Calculations on ordered Mg<sub>0.2</sub>Zn<sub>0.8</sub>Te<sub>0.8</sub>S<sub>0.2</sub> (I-4) with PBEsol yield a lowest q = 0 optical phonon frequency ν<sub>opt</sub> (minus sign if imaginary) of 60.85 1/cm, a mean clamped-ion dielectric constant of 7.912 and a polarization-averaged long-wavelength refractive index of 2.813. Calculations on HgN<sub>2</sub> (C2/m) with RPA@r2SCAN (remark: doubtful: it includes the strain energy of another functional's geometry) yield a formation energy of 0.1 eV atom⁻¹. Calculations on HfZr<sub>2</sub>S<sub>4</sub>Se<sub>2</sub> (P-3m1) with r2SCAN (remark: doubtful: it includes the strain energy of another functional's geometry) yield a formation energy of -1.7 eV atom⁻¹. Calculations on ZnSiAs<sub>2</sub> (Pna2<sub>1</sub>) with optB88-vdW (remark: doubtful: it includes the strain energy of another functional's geometry) yield a formation energy of -0.1 eV atom⁻¹. In the lab, ZnSiAs2 (I-42d) shows a formation enthalpy of -92.9 kJ/mol. With PET-OMat-S+D3(BJ) (machine-learned potential), we obtain for Sc<sub>4</sub>In<sub>3</sub>N<sub>7</sub> (Immm) a lowest q = 0 optical phonon frequency ν<sub>opt</sub> (minus sign if imaginary) of 88.85 1/cm, an average lattice thermal conductivity at room temperature of 11.11 W/(m·K) and an orientation-averaged phonon thermal conductivity at room temperature for isotopically pure material of 11.12 W/(m·K). With r2SCAN, we obtain for Ga3Al2P2N3 (R3m) a density ρ of 4.220 g/cm^3, an average distance from each atom to its closest neighbor of 2.017 angstrom, a lattice parameter along the a axis of 3.420 angstrom, a length of lattice vector c of 42.78 angstrom and an average N-site bond length (4 nearest neighbors) of 2.024 angstrom. With r2SCAN, we obtain for ordered Mg<sub>0.75</sub>Zn<sub>0.25</sub>O (Pmmm) (-2.4% biaxial strain in the (001) plane) a lattice parameter along the a axis of 2.913 angstrom, a length of lattice vector b of 4.112 angstrom, a length of lattice vector c of 6.046 angstrom, a density ρ of 4.638 g/cm^3, an average distance from each atom to its closest neighbor of 2.056 angstrom and a smallest first-neighbour distance of magnesium of 2.056 angstrom. Calculations on VCoSi (F-43m) (+1.6% biaxial strain in the (001) plane) with r2SCAN (remark: without LO-TO splitting) yield a top zone-centre optical mode of 375 1/cm.